DFT results

FeGaAl (space group I4mm) by r²SCAN → formation energy per atom -0.1 eV per atom
Sc6Zr2N (space group C2/c) by r²SCAN → G 43 GPa, Young's modulus (Y) 108 GPa